DFT results

When hexagonal CaLaNi2Sb2 (P63/mmc) is calculated with r²SCAN, the shortest Ni–Sb bond length is 2.50 Å, the shortest Ca–Sb bond length is 3.25 Å and the shortest La–Ni bond length is 3.27 Å.